Zr6Pd16Si7 (space group Fm-3m), (110) surface by r²SCAN => surface energy σ 1.7 J/m^2
OsSi2P4 (space group Cc), (001) surface by r²SCAN (remark: may be polar) => surface energy σ 1.4 J/m^2
PaV2Si2C (space group P4/mmm, No. 123), (001) surface by r²SCAN => surface energy σ 2.1 J/m^2
Mn5GeB2 (space group I4/mcm, No. 140), (102) surface by r²SCAN => surface energy σ 1.9 J/m^2
VCoP (space group Pnma, No. 62), (112) surface by r²SCAN => surface energy σ 2.3 J/m^2
Li4SrO (space group Pmmm, No. 47), (001) surface by r²SCAN => surface energy σ 0.5 J/m^2
Ca2HfSiO6 (space group P21/c, No. 14), (100) surface by r²SCAN => surface energy σ 1.4 J/m^2
NaNO3 (space group P21/m), (110) surface by r²SCAN+rVV10 => surface energy σ 0.2 J/m^2
SnO2 (space group P21/c, No. 14), (011) surface by r²SCAN+rVV10 => surface energy σ 1.6 J/m^2
MgZn2O3 (space group P21/c), (100) surface by r²SCAN => surface energy σ 0.9 J/m^2
GeSi3 (space group R-3m, No. 166), (02-21) surface by r²SCAN => surface energy σ 1.5 J/m^2
chalcopyrite GaAlAs2 (space group I-42d, No. 122), (102) surface by r²SCAN => surface energy σ 0.8 J/m^2
Ga3BSe6 (space group P31m), (10-13) surface by r²SCAN+rVV10 => surface energy σ 0.3 J/m^2
Ni6IrZn3Al2 (space group P1, No. 1), (010) surface, treated as non-magnetic by r²SCAN => surface energy σ 2.0 J/m^2
LiScHf5Zr14O39 (space group P1), (011) surface by r²SCAN (remark: may be polar) => surface energy σ 1.3 J/m^2
Ba2SbF (space group R-3m, No. 166), (0001) surface by r²SCAN+rVV10 (remark: perhaps lowered by a distortion) => surface energy σ 0.3 J/m^2